Calculated properties

formula  symmetry  functional  compression modulus [GPa]
NiMn₃TaZr  R3m, no. 160  r²SCAN  133
CoMnB₃  Cmcm, no. 63  r²SCAN  247